First-principles data

hybrid DFT (HSE06) gives HfInTi2 (Pmmm, orthorhombic) a V/N of 19.5 Å³ per atom.

DFT (r2SCAN) gives MgZr2Zn (P4/mmm) an ab-plane electron-phonon resistivity at 300 K of 28.97 μΩ·cm, a c-axis ρ_e-ph at 300 K of 47.83 μΩ·cm, a dimensionless electron–phonon coupling λ_el-ph of 0.572 and an electronic MFP λ_e (T = 300 K) of 4.019 nm.

DFT (r2SCAN) predicts that Fe2Mn2NiPd (P2/m, monoclinic) has a b lattice parameter of 2.703 Å, a unit-cell parameter c of 6.317 Å, a density ρ of 8.101 g/cm³ and an angle β between the conventional lattice vectors a and c of 90.62 °.

DFT (r2SCAN) predicts that AsGa4N2Sb (Pmm2, orthorhombic) (remark: without LO-TO splitting) has a highest Γ-point phonon frequency of 622 cm^-1.

PET-OMat-S+D3(BJ) (machine-learned potential) predicts that S3Se3Sn2Zr (P3m1, trigonal) (-0.5% biaxial strain in the (0001) plane) (remark: without LO-TO splitting) has a highest Γ-point phonon frequency of 327 cm^-1.

DFT (PBEsol) gives AlC2Mo4Sn (P-6m2, hexagonal) a V/N of 13.8 Å³ per atom.

DFT (r2SCAN) gives BrClI2Rb2 (Cm, monoclinic) (+2.25% shear strain between [001] and [010]) (remark: without LO-TO splitting) a highest Γ-point phonon frequency of 183 cm^-1.

DFT (PBEsol) gives AgSbSn2 (R3m, rhombohedral) a Debye temperature from elastic wave velocities of 140.3 K.

optB88-vdW predicts that ISeY (Pmmn, orthorhombic) (-3% biaxial strain in the (001) plane, other dimensions held) has an E_strain of 20.61 meV per atom and a direction-averaged in-plane stress σ_ip (positive for tension) of -3.365 GPa.

hybrid DFT (HSE06) predicts that alpha-Sn (Fd-3m) (+1.2% biaxial strain in the (001) plane) (remark: doubtful) has a calculated E_g of 0.21 eV. When unstrained Sn (α, Fd-3m) is measured, the band gap is 0.0 eV (0 K).

hybrid DFT (HSE06) predicts that MnPd5 (P-62m) (remark: not the ground state; without LO-TO splitting) has a highest Γ-point phonon frequency of 208 cm^-1.

DFT (PBEsol) predicts that AuCu4Hf (F-43m, cubic) (-1% biaxial strain in the (001) plane) has a V/N of 13.3 Å³ per atom.